Computed values

PBEsol + SOC gives the Sc-Zn-Sn compound ScZnSn (No. 194) a relative increase in electrical resistivity with temperature at 300 K of 0.36 % per K, a ρ(77 K) of 3.6 μΩ-cm, a ρ_wire (8 nm, 300 K, best of three axes) of 60 μΩ-cm, a current-weighted MFP at 300 K of 16 nm, a Drude lifetime τD at T = 300 K of 31 fs and an electronic thermal conductivity from the Wiedemann–Franz law at 300 K of 32 W/m-K.

DFT-r2SCAN predicts that platinum(II) sulfide (No. 131) has a hole Fröhlich mass of 1.1 mₑ and an electron effective mass in the Fröhlich model of 1.1 mₑ.

r2SCAN+rVV10 gives lanthanum copper selenide (LaCuSe2) (No. 10) a mean La on-site force constant of 126 N/m, a mean Cu on-site force constant of 48 N/m and a mean Se on-site force constant of 99 N/m.

DFT-r2SCAN gives lutetium indium oxide (LuInO3) (No. 185) (for T = 600 K) a median heat-carrier MFP of 50 nm, a median speed of heat-carrying phonons of 2.6 km s⁻¹ and a thermal-conductivity-weighted median phonon lifetime of 13 ps.